Computed values

Task: estimate the r2SCAN+rVV10 result for La-doped tetragonal (P42/nmc) Hf0.5Zr0.5O2 with La on 12.5% of cation sites and compensating vacancies on 3.12% of O sites (coherent with the (001) plane of the polar phase at -2% biaxial strain, in its own most stable orientation, one SQS supercell (Hf14Zr14La4O62)) (remark: the tetragonal cell is distorted, and is tetragonal only on average).
Answer: mean atomic charge of Zr from Bader analysis 2.69 e

Task: estimate the r2SCAN+rVV10 result for Ti-doped m-ZrO2 (P21/c), 12.5 cat% Ti (coherent with the (111) plane of the polar phase at -2% biaxial strain, in its own most stable orientation, one SQS supercell (Zr28Ti4O64)) (remark: the monoclinic phase is strongly distorted).
Answer: mean atomic charge of Zr from Bader analysis 2.69 e